{"compound": "hexagonal Ni₆As₂P", "space_group": "P-6, No. 174", "method": "PBEsol", "D_calc [g/cm3]": 8.376, "mean NN distance [Å]": 2.269, "a-axis length [Å]": 5.952, "unit cell dimension c [Å]": 3.445, "mean P–neighbor distance (9 nearest neighbors) [Å]": 2.303, "mean As–neighbor distance (9 nearest neighbors) [Å]": 2.437}
{"compound": "orthorhombic Hf₃TiO₈", "space_group": "Immm, No. 71", "method": "PBE", "D_calc [g/cm3]": 8.075, "mean NN distance [Å]": 2.028, "a-axis length [Å]": 6.329, "lattice constant b [Å]": 6.797, "unit cell dimension c [Å]": 6.801, "mean Ti–neighbor distance (6 nearest neighbors) [Å]": 2.004}
{"compound": "spinel cadmium ferrite", "space_group": "Fd-3m, No. 227", "method": "PBE", "D_calc [g/cm3]": 5.592, "mean NN distance [Å]": 2.079, "a-axis length [Å]": 8.813, "mean Cd–neighbor distance (4 nearest neighbors) [Å]": 2.166, "measured": "density 5.76 g/cm³ (spinel, X-ray density), a = 8.705 Å (spinel)"}
{"compound": "InAlO3", "space_group": "C2/m", "method": "PBEsol", "D_calc [g/cm3]": 5.779, "mean NN distance [Å]": 1.927, "a-axis length [Å]": 11.21, "lattice constant b [Å]": 3.055, "unit cell dimension c [Å]": 6.572, "interaxial angle β in the conventional cell [°]": 104.2}
{"compound": "triclinic Hf₃WO₈", "space_group": "P1, No. 1", "method": "PBE", "D_calc [g/cm3]": 10.27, "mean NN distance [Å]": 2.069, "a-axis length [Å]": 5.099, "lattice constant b [Å]": 5.149, "unit cell dimension c [Å]": 5.314, "mean Hf–neighbor distance (7 nearest neighbors) [Å]": 2.148}
{"compound": "hexagonal PdPtSi", "space_group": "P-62m, No. 189", "method": "PBEsol", "D_calc [g/cm3]": 12.80, "mean NN distance [Å]": 2.440, "a-axis length [Å]": 6.414, "unit cell dimension c [Å]": 3.601, "mean Pt–neighbor distance (4 nearest neighbors) [Å]": 2.432}
{"compound": "NiRu3Si8", "space_group": "Pm-3m", "method": "PBEsol", "D_calc [g/cm3]": 5.631, "mean NN distance [Å]": 2.345, "a-axis length [Å]": 5.572, "mean Ni–neighbor distance (8 nearest neighbors) [Å]": 2.310, "mean Ru–neighbor distance (8 nearest neighbors) [Å]": 2.449}
{"compound": "trigonal Sr₅Ta₂Nb₂O₁₅", "space_group": "P-3m1, No. 164", "method": "PBEsol", "D_calc [g/cm3]": 6.455, "mean NN distance [Å]": 2.050, "a-axis length [Å]": 5.639, "unit cell dimension c [Å]": 11.45, "mean Sr–neighbor distance (12 nearest neighbors) [Å]": 2.827}
{"compound": "orthorhombic LaCeNi₅Cu₅", "space_group": "Amm2, No. 38", "method": "PBE", "D_calc [g/cm3]": 8.331, "mean NN distance [Å]": 2.542, "a-axis length [Å]": 8.149, "lattice constant b [Å]": 5.014, "unit cell dimension c [Å]": 8.687, "mean La–neighbor distance (18 nearest neighbors) [Å]": 3.128}
{"compound": "trigonal Si₈GeC₅Sn₂", "space_group": "P3m1, No. 156", "method": "PBE", "D_calc [g/cm3]": 4.018, "mean NN distance [Å]": 2.037, "a-axis length [Å]": 3.131, "unit cell dimension c [Å]": 28.96, "mean Ge–neighbor distance (4 nearest neighbors) [Å]": 2.095, "mean C–neighbor distance (4 nearest neighbors) [Å]": 1.946}
{"compound": "monoclinic SnSi₃O₈", "space_group": "P2, No. 3", "method": "r2SCAN", "D_calc [g/cm3]": 5.302, "mean NN distance [Å]": 1.777, "a-axis length [Å]": 4.259, "lattice constant b [Å]": 5.200, "unit cell dimension c [Å]": 4.683, "interaxial angle β in the conventional cell [°]": 92.06}
{"compound": "sulvanite Cu₃VS₄", "method": "PBEsol", "D_calc [g/cm3]": 4.077, "mean NN distance [Å]": 2.228, "a-axis length [Å]": 5.321, "mean S–neighbor distance (4 nearest neighbors) [Å]": 2.254, "measured": "density 4 g/cm³ (sulvanite, specific gravity), a = 5.391 Å (sulvanite, X-ray diffraction)"}